Simulation summary

At the RPBE level, Ti at the Σ5 (310)[001] symmetric tilt grain boundary in fcc Al (0.99 solute atoms per nm²) (remark: the same calculation in r2SCAN missed its lab check) shows a segregation energy from its most stable site in bulk Al (negative if bound) (most stable site) of -0.09 eV.